First-principles data

DLPNO-CCSD(T)/CBS//B3LYP-D4 plus ωB97M-V/SMD solvation run on Si–H bond scission by OH⁻(aq) in the SiGe model cluster SiH(GeH₃)₂–H, 3 added explicit waters, c(etchant) = 1 mol/L, along the associative path (remark: this method missed its lab check) finished: ΔG of the reactant complex vs. separated reactants (25 °C) = 33.4 kJ mol⁻¹, relative Gibbs energy of TS1 (Si-O formation, 25 °C, separated reactants taken as zero) = 60.0 kJ mol⁻¹, Gibbs free energy at 25 °C of adduct intermediate Int1 referenced to the infinitely separated reactants = 25.6 kJ mol⁻¹, ΔG of TS2 vs. separated reactants (Si–H cleavage, 25 °C) = 80.7 kJ mol⁻¹, Gibbs energy of the 2nd intermediate with respect to the infinitely separated reactants at 25 °C (bond ruptured, new group attached to the centre) = 66.5 kJ mol⁻¹, Gibbs free energy of the product complex relative to the separated reactants at 25 °C = -61.9 kJ mol⁻¹
r²SCAN-D4/SMD//B3LYP-D4 run on Ge(GeH₃)₃-H oxidation at the Ge-H bond (Ge cluster model, oxidant: HO₂⁻, solvent: water), etchant conc. 1 M, single-step oxidation, 3 added explicit H₂O (remark: this method missed its lab check) finished: ΔG of the reactant complex vs. separated reactants (25 °C) = 15.7 kJ mol⁻¹, relative free energy of the TS (Ge-H and O-O cleavage with Ge-O and H-O formation, separated reactants = 0, 25 °C) = 68.6 kJ mol⁻¹, Gibbs free energy of the product complex relative to the separated reactants at 25 °C = -334.6 kJ mol⁻¹
DLPNO-CCSD(T)/CBS//B3LYP-D4 plus ωB97M-V/SMD solvation run on OH⁻-mediated Si–Ge bond scission in the SiGe model cluster SiH(OH)₂-GeH₃ in water, 3 added explicit waters, c(etchant) = 1 mol/L, along the associative path (remark: this method missed its lab check) finished: ΔG of the reactant complex vs. separated reactants (25 °C) = -9.9 kJ mol⁻¹, relative Gibbs energy of TS1 (Si-O formation, 25 °C, separated reactants taken as zero) = 39.5 kJ mol⁻¹, Gibbs free energy at 25 °C of adduct intermediate Int1 referenced to the infinitely separated reactants = 3.2 kJ mol⁻¹, Gibbs energy of the 2nd intermediate with respect to the infinitely separated reactants at 25 °C (bond ruptured, new group attached to the centre) = -46.9 kJ mol⁻¹, ΔG‡ for H transfer via TS3 measured from the separated reactants at 25 °C = -20.5 kJ mol⁻¹, Gibbs free energy of the product complex relative to the separated reactants at 25 °C = -109.9 kJ mol⁻¹
ωB97M-V/SMD//B3LYP-D4 run on attack of F⁻ in water that cleaves the Si–N bond at the Si(OH)-NH corner of a Si₄(NH)₆ cage (a model of silicon nitride with the other corners H-capped), 3 added explicit waters, c(etchant) = 1 mol/L, along the associative path (remark: this method missed its lab check) finished: ΔG of the reactant complex vs. separated reactants (25 °C) = 16.0 kJ mol⁻¹, relative Gibbs energy of TS1 (Si-F formation, 25 °C, separated reactants taken as zero) = 47.3 kJ mol⁻¹, Gibbs free energy at 25 °C of adduct intermediate Int1 referenced to the infinitely separated reactants = 33.2 kJ mol⁻¹, G(TS2) − G(separated reactants) for H transfer at 25 °C = 51.8 kJ mol⁻¹, Gibbs free energy of the second intermediate (adduct) relative to the separated reactants at 25 °C = 42.5 kJ mol⁻¹, free energy of the third transition state (Si-N bond breaking) with respect to the isolated reactants at 25 °C = 45.5 kJ mol⁻¹
DLPNO-CCSD(T)/CBS//B3LYP-D4 plus ωB97M-V/SMD solvation run on aqueous cleavage of the Si-Si bond of SiH2(OH)-SiH2PH2 (a cluster model of phosphorus-doped silicon) by HF, 3 added explicit waters, c(etchant) = 1 mol/L, along the associative path (remark: this method missed its lab check) finished: ΔG of the reactant complex vs. separated reactants (25 °C) = 27.8 kJ mol⁻¹, Gibbs free energy of the first transition state (Si-F bond formation and H transfer) relative to the separated reactants at 25 °C = 71.3 kJ mol⁻¹, Gibbs free energy of the intermediate (adduct) relative to the separated reactants at 25 °C = 62.2 kJ mol⁻¹, Gibbs free energy of TS2 (Si–Si cleavage with 2 H transfers) relative to the separated reactants at 25 °C = 90.8 kJ mol⁻¹, Gibbs free energy of the product complex relative to the separated reactants at 25 °C = -92.8 kJ mol⁻¹
LC-ωPBE-D3(BJ)/SMD//B3LYP-D4 run on aqueous cleavage of the Si-O bond of Si(OH)2(O⁻)-OSiH3 (a cluster model of SiO2 in an alkali) by acid hydrolysis with H3O⁺, 3 added explicit waters, c(etchant) = 1 mol/L, along the associative path (remark: this method missed its lab check) finished: ΔG of the reactant complex vs. separated reactants (25 °C) = -62.2 kJ mol⁻¹, relative Gibbs energy of TS1 (Si-O formation, 25 °C, separated reactants taken as zero) = -16.0 kJ mol⁻¹, Gibbs free energy at 25 °C of adduct intermediate Int1 referenced to the infinitely separated reactants = -18.6 kJ mol⁻¹, Gibbs free energy of the second intermediate (adduct) relative to the separated reactants at 25 °C = 8.7 kJ mol⁻¹, Gibbs free energy of the product complex relative to the separated reactants at 25 °C = -47.8 kJ mol⁻¹
r²SCAN-D4/SMD//B3LYP-D4 run on HF₂⁻-mediated Ge–Si bond scission in the SiGe model cluster GeH(SiH₃)(OH)-SiH₃ in water, reactants plus 3 explicit H2O, etchant conc. 1 M, direct non-adduct route (remark: this method missed its lab check) finished: ΔG of the reactant complex vs. separated reactants (25 °C) = 13.3 kJ mol⁻¹, free-energy barrier from the separated reactants for Ge–F bond formation and Ge–Si bond cleavage with hydrogen transfer at 25 °C = 134.3 kJ mol⁻¹, Gibbs free energy of the product complex relative to the separated reactants at 25 °C = -7.5 kJ mol⁻¹
PBE0-D3(BJ)/SMD//B3LYP-D4 run on acid attack by aqueous H₃O⁺ on the silicon nitride model cluster Si(NHSiH₃)(NH₂)₂-NH₂ with hydrolysis of its Si–N bond, 3 added explicit waters, c(etchant) = 1 mol/L, along the associative path (remark: this method missed its lab check) finished: ΔG of the reactant complex vs. separated reactants (25 °C) = -27.7 kJ mol⁻¹, relative Gibbs energy of TS1 (Si-O formation, 25 °C, separated reactants taken as zero) = -4.3 kJ mol⁻¹, Gibbs free energy at 25 °C of adduct intermediate Int1 referenced to the infinitely separated reactants = -13.9 kJ mol⁻¹, Gibbs free energy of the second intermediate (adduct) relative to the separated reactants at 25 °C = -7.6 kJ mol⁻¹, Gibbs energy ΔG at 25 °C of the third intermediate (an adduct) referenced to infinitely separated reactants = -77.2 kJ mol⁻¹, ΔG‡ of TS4 (Si–N bond scission) measured from the separated reactants at 25 °C = -50.1 kJ mol⁻¹
ωB97M-V/SMD//B3LYP-D4 run on Ti–O bond cleavage in Ti(OH)₃-OTi(OH)₃ (a cluster model of TiO₂) by H₂O₂ in aqueous solution with the reagent's O–O bond left intact, explicit solvation by 3 further H2O, 1 mol dm⁻³ etchant, mechanism in which the metal first coordinates the new ligand (remark: this method missed its lab check; includes the metal's uptake of water; the metal may hold too few waters; forms with a further bridge, which can be much lower, were left out) finished: ΔG of the reactant complex vs. separated reactants (25 °C) = 12.1 kJ mol⁻¹, relative Gibbs energy of TS1 (Ti-O formation, 25 °C, separated reactants taken as zero) = 21.1 kJ mol⁻¹, ΔG for forming the first intermediate, with the bond unbroken and a new non-water ligand on the metal, from the separate reactants at 25 °C = 13.1 kJ mol⁻¹, ΔG(TS2, 2 H transfers) vs. separated reactants at 25 °C = 61.9 kJ mol⁻¹, free energy of intermediate 2, with the bond unbroken and a new non-aqua ligand on the metal centre, relative to the isolated reactants at 25 °C = -3.2 kJ mol⁻¹, relative Gibbs energy of TS3 at 25 °C (Ti-O bond formation and H transfer, separated reactants = 0) = 8.1 kJ mol⁻¹
ωB97M-V/C-PCM//B3LYP-D4 run on Ti–O bond cleavage in Ti(OH)₃-OTi(OH)₃ (a cluster model of TiO₂) by HF together with H₃O⁺ in aqueous solution, 3 more waters included explicitly, 1 mol dm⁻³ etchant with its components already associated, metal first takes up the new ligand (remark: this method missed its lab check; includes the metal's uptake of water; the metal may hold too few waters; forms with a further bridge, which can be much lower, were left out) finished: ΔG of the reactant complex vs. separated reactants (25 °C) = -24.7 kJ mol⁻¹, Gibbs free energy of the first transition state (Ti-F bond formation and H transfer) relative to the separated reactants at 25 °C = -34.6 kJ mol⁻¹, ΔG for forming the first intermediate, with the bond unbroken and a new non-water ligand on the metal, from the separate reactants at 25 °C = -77.5 kJ mol⁻¹, G(TS2) − G(separated reactants) for H transfer at 25 °C = -30.4 kJ mol⁻¹, free energy of intermediate 2, with the bond unbroken and a new non-aqua ligand on the metal centre, relative to the isolated reactants at 25 °C = -41.2 kJ mol⁻¹, free energy of the third transition state (Ti-O bond breaking) with respect to the isolated reactants at 25 °C = -20.6 kJ mol⁻¹
PBE0-D3(BJ)/SMD//B3LYP-D4 run on aqueous GeF₃-OGe(OH)₃ + H₃PO₄ reaction (Ge–O cleavage, GeO₂ cluster model), 3 added explicit waters, c(etchant) = 1 mol/L, along the associative path (remark: this method missed its lab check) finished: ΔG of the reactant complex vs. separated reactants (25 °C) = 11.9 kJ mol⁻¹, Gibbs free energy at 25 °C of adduct intermediate Int1 referenced to the infinitely separated reactants = -33.8 kJ mol⁻¹, Gibbs free energy of TS2 (Ge–O bond formation) relative to the separated reactants at 25 °C = -9.1 kJ mol⁻¹, Gibbs free energy of the second intermediate (adduct) relative to the separated reactants at 25 °C = -51.3 kJ mol⁻¹, G(TS3, 2 H transfers) − ΣG(isolated reactants) at 25 °C = -13.6 kJ mol⁻¹, Gibbs energy ΔG at 25 °C of the third intermediate (an adduct) referenced to infinitely separated reactants = -38.0 kJ mol⁻¹
ωB97M-V/SMD//B3LYP-D4 run on aqueous cleavage of the Si-F bond of Si(OSiH3)(OH)2-F (a cluster model of fluorinated SiO2) by OH⁻, 3 added explicit waters, c(etchant) = 1 mol/L, along the associative path (remark: this method missed its lab check) finished: ΔG of the reactant complex vs. separated reactants (25 °C) = -24.8 kJ mol⁻¹, free energy of TS1 with respect to the isolated reactants at 25 °C (Si–O formation with 2 H transfers) = 25.3 kJ mol⁻¹, Gibbs free energy of the intermediate (adduct) relative to the separated reactants at 25 °C = -27.9 kJ mol⁻¹, ΔG of TS2 vs. separated reactants (Si–F cleavage, 25 °C) = -19.9 kJ mol⁻¹, Gibbs free energy of the product complex relative to the separated reactants at 25 °C = -40.4 kJ mol⁻¹
LC-ωPBE-D3(BJ)/SMD//B3LYP-D4 run on the aqueous oxidation of the Si-H bond of SiH3-H by peracetic acid, 3 further explicit waters, etchant at 1 mol/L, one-step oxidation (remark: this method missed its lab check) finished: ΔG of the reactant complex vs. separated reactants (25 °C) = 22.0 kJ mol⁻¹, Gibbs energy of the transition state relative to the separated reactants (Si-O forms, H-O forms, Si-H breaks, O-O breaks and H transfer, 25 °C) = 151.7 kJ/mol, Gibbs free energy of the product complex relative to the separated reactants at 25 °C = -400.3 kJ mol⁻¹
ωB97M-V/C-PCM//B3LYP-D4 run on scission of the Si–N bond in a corner Si(NH₂)-NH moiety of the Si₄(NH)₆ cage, a molecular model of silicon nitride with H substituents at the remaining corners, by aqueous OH⁻, 3 added explicit waters, c(etchant) = 1 mol/L, along the associative path (remark: this method missed its lab check) finished: ΔG of the reactant complex vs. separated reactants (25 °C) = 28.7 kJ mol⁻¹, relative Gibbs energy of TS1 (Si-O formation, 25 °C, separated reactants taken as zero) = 53.7 kJ mol⁻¹, Gibbs free energy of the intermediate (adduct) relative to the separated reactants at 25 °C = 27.7 kJ mol⁻¹, free-energy change from the separated reactants to the second transition state (Si–N bond scission accompanied by hydrogen transfer) at 25 °C = 43.1 kJ mol⁻¹, Gibbs free energy of the product complex relative to the separated reactants at 25 °C = -88.0 kJ mol⁻¹
ωB97M-V/C-PCM//B3LYP-D4 run on cleavage of the Si–O bond by aqueous F⁻ in the Si(OSiH₃)₂(OCH₃)-OSiH₃ cluster model of SiO₂, 3 added explicit waters, c(etchant) = 1 mol/L, along the associative path (remark: this method missed its lab check) finished: ΔG of the reactant complex vs. separated reactants (25 °C) = 42.1 kJ mol⁻¹, Gibbs free energy of the intermediate (adduct) relative to the separated reactants at 25 °C = 21.8 kJ mol⁻¹, ΔG of TS2 vs. separated reactants (Si–O cleavage, 25 °C) = 81.2 kJ mol⁻¹, Gibbs free energy of the product complex relative to the separated reactants at 25 °C = 25.8 kJ mol⁻¹
PBE0-D3(BJ)/SMD//B3LYP-D4 run on Ge–Ge bond scission by HF₂⁻ in water for the germanium model cluster GeH₂(GeH₃)–GeH₃, reactants plus 3 explicit H2O, etchant conc. 1 M, direct non-adduct route (remark: this method missed its lab check) finished: ΔG of the reactant complex vs. separated reactants (25 °C) = 28.4 kJ mol⁻¹, Gibbs energy of the transition state relative to the separated reactants (Ge-F forms, Ge-Ge breaks and H transfer, 25 °C) = 152.2 kJ/mol, Gibbs free energy of the product complex relative to the separated reactants at 25 °C = 59.6 kJ mol⁻¹
ωB97M-V/C-PCM//B3LYP-D4 run on aqueous wet-etch step in which water, with help from NH₃, breaks the Si-O bond of the low-k OSG model Si(CH₃)₃-OSiH₃, reactants plus 3 explicit H2O, etchant conc. 1 M, direct non-adduct route (remark: this method missed its lab check) finished: ΔG of the reactant complex vs. separated reactants (25 °C) = 35.5 kJ mol⁻¹, Gibbs energy of the transition state relative to the separated reactants (Si-O forms, Si-O breaks and H transfer, 25 °C) = 102.6 kJ/mol, Gibbs free energy of the product complex relative to the separated reactants at 25 °C = 43.6 kJ mol⁻¹
ωB97M-V/C-PCM//B3LYP-D4 run on aqueous InCl₂(H₂O)-NH₂ + H₃PO₄ reaction (In–N cleavage, InN cluster model), explicit solvation by 3 further H2O, 1 mol dm⁻³ etchant, mechanism in which the metal first coordinates the new ligand (remark: this method missed its lab check; includes the metal's uptake of water; the metal may hold too few waters) finished: ΔG of the reactant complex vs. separated reactants (25 °C) = -49.1 kJ mol⁻¹, relative Gibbs energy of TS1 (In-O formation, 25 °C, separated reactants taken as zero) = -13.1 kJ mol⁻¹, ΔG of the intermediate vs. separated reactants (bond intact, new ligand other than H2O on the metal, 25 °C) = -71.0 kJ mol⁻¹, ΔG of TS2 vs. separated reactants (In–N cleavage, 25 °C) = -1.8 kJ mol⁻¹, Gibbs free energy of the product complex relative to the separated reactants at 25 °C = -55.3 kJ mol⁻¹
ωB97M-V/C-PCM//B3LYP-D4 run on Si–N bond rupture upon HF attack on the silicon nitride model compound Si(NHSiH₃)₃-NH₂ in aqueous media, 3 added explicit waters, c(etchant) = 1 mol/L, along the associative path (remark: this method missed its lab check) finished: ΔG of the reactant complex vs. separated reactants (25 °C) = 9.1 kJ mol⁻¹, relative Gibbs energy of TS1 (Si-F formation, 25 °C, separated reactants taken as zero) = 24.3 kJ mol⁻¹, Gibbs free energy of the intermediate (adduct) relative to the separated reactants at 25 °C = -37.8 kJ mol⁻¹, ΔG of TS2 vs. separated reactants (Si–N cleavage, 25 °C) = -18.8 kJ mol⁻¹, Gibbs free energy of the product complex relative to the separated reactants at 25 °C = -46.3 kJ mol⁻¹
ωB97M-V/SMD//B3LYP-D4 run on the aqueous cleavage of the Sc-O bond of ScF2(H2O)-OSc(OH)2(H2O) (a cluster model of Sc2O3) by HF with H3O⁺, 3 further explicit waters, etchant at 1 mol/L, its parts already together, a path on which the metal first binds the new group (remark: this method missed its lab check; includes the metal's uptake of water; the metal may hold too few waters; forms with a further bridge, which can be much lower, were left out) finished: ΔG of the reactant complex vs. separated reactants (25 °C) = -151.2 kJ mol⁻¹, relative Gibbs energy of TS1 (Sc-F formation, 25 °C, separated reactants taken as zero) = -142.9 kJ mol⁻¹, ΔG of the intermediate vs. separated reactants (bond intact, new ligand other than H2O on the metal, 25 °C) = -203.6 kJ mol⁻¹, ΔG of TS2 vs. separated reactants (Sc–O cleavage, 25 °C) = -152.7 kJ mol⁻¹, Gibbs free energy of the product complex relative to the separated reactants at 25 °C = -179.4 kJ mol⁻¹
PBE0-D3(BJ)/SMD//B3LYP-D4 run on Si–N bond rupture upon H₃PO₄ attack on the silicon nitride model compound Si(NH₂)₃-NHSiH₃ in aqueous media, 3 added explicit waters, c(etchant) = 1 mol/L, along the associative path (remark: this method missed its lab check) finished: ΔG of the reactant complex vs. separated reactants (25 °C) = -22.7 kJ mol⁻¹, relative Gibbs energy of TS1 (Si-O formation, 25 °C, separated reactants taken as zero) = 4.6 kJ mol⁻¹, Gibbs free energy at 25 °C of adduct intermediate Int1 referenced to the infinitely separated reactants = -41.2 kJ mol⁻¹, ΔG(TS2, 2 H transfers) vs. separated reactants at 25 °C = -31.1 kJ mol⁻¹, Gibbs free energy of the second intermediate (adduct) relative to the separated reactants at 25 °C = -74.9 kJ mol⁻¹, G(TS3, 2 H transfers) − ΣG(isolated reactants) at 25 °C = -29.2 kJ mol⁻¹
LC-ωPBE-D3(BJ)/SMD//B3LYP-D4 run on the aqueous cleavage of the Si-H bond of SiH2(SiH3)-H (a cluster model of silicon) by HF, 3 further explicit waters, etchant at 1 mol/L, direct path with no adduct (remark: this method missed its lab check) finished: ΔG of the reactant complex vs. separated reactants (25 °C) = 26.5 kJ mol⁻¹, G(TS) − ΣG(isolated reactants) at 25 °C for Si–F formation and Si–H scission with transfer of 4 H = 90.6 kJ mol⁻¹, Gibbs free energy of the product complex relative to the separated reactants at 25 °C = -34.5 kJ mol⁻¹
ωB97M-V/SMD//B3LYP-D4 run on OH⁻-mediated Ge–Si bond scission in the SiGe model cluster Ge(OH)₂F-SiH₃ in water, 3 added explicit waters, c(etchant) = 1 mol/L, along the associative path (remark: this method missed its lab check) finished: ΔG of the reactant complex vs. separated reactants (25 °C) = 0.4 kJ mol⁻¹, Gibbs free energy of the first transition state (Ge-O bond formation and H transfer) relative to the separated reactants at 25 °C = 17.5 kJ mol⁻¹, Gibbs free energy of the intermediate (adduct) relative to the separated reactants at 25 °C = -29.0 kJ mol⁻¹, free-energy change from the separated reactants to the second transition state (Ge–Si bond scission accompanied by hydrogen transfer) at 25 °C = 88.4 kJ mol⁻¹, Gibbs free energy of the product complex relative to the separated reactants at 25 °C = -61.7 kJ mol⁻¹
LC-ωPBE-D3(BJ)/SMD//B3LYP-D4 run on H₃PO₄-mediated hydrolytic B-O cleavage of B(OH)F-OSi(OH)₃ (a cluster representing borosilicate glass) in water, 3 added explicit waters, c(etchant) = 1 mol/L, along the associative path (remark: this method missed its lab check) finished: ΔG of the reactant complex vs. separated reactants (25 °C) = 10.5 kJ mol⁻¹, relative Gibbs energy of TS1 (B-O formation, 25 °C, separated reactants taken as zero) = 29.7 kJ mol⁻¹, Gibbs free energy at 25 °C of adduct intermediate Int1 referenced to the infinitely separated reactants = -6.0 kJ mol⁻¹, Gibbs free energy of the second intermediate (adduct) relative to the separated reactants at 25 °C = 10.3 kJ mol⁻¹, G(TS3, B-O breaking + H transfer) − G(separated reactants) at 25 °C = 49.1 kJ mol⁻¹, Gibbs free energy of the product complex relative to the separated reactants at 25 °C = 21.0 kJ mol⁻¹